{"formula": "Ru2CuAl6(100)", "sg": "C2/m", "case": "8.4 Å film", "xc": "MACE-MPA-0 (machine-learned potential)", "surface energy per unit area [J/m2]": 1.38}
{"formula": "SrSeO3(100)", "sg": "Pnma", "case": "6.2 Å film", "xc": "r2SCAN", "surface energy per unit area [J/m2]": 0.31}